crystal & symmetry & case & functional & result \\
\hline
Ir$_{7}$Al$_{3}$ & C2/m, monoclinic & - & MS-PBEl & calculated E$_{gap}$ 0.0 eV \\
VCo3 & P63/mmc & -3% biaxial strain in the (10-10) plane & DFT-HSE06 & average DOS within approximately ±0.4 eV of the Fermi level 0.329 states/eV per atom; energy relative to the unstrained structure 37.82 meV per atom; mean in-plane stress (negative in compression) -20.38 GPa \\
In$_{4}$Sn$_{4}$BiSb$_{3}$ & Cm, monoclinic & - & DFT-HSE06 & calculated E$_{gap}$ 0.0 eV \\
TaF$_{3}$Cl & Pm-3m, cubic & cell parameters taken from VF$_{3}$Cl & DFT-PBEsol & average DOS within approximately ±0.2 eV of the Fermi level 0.299 states/eV per atom \\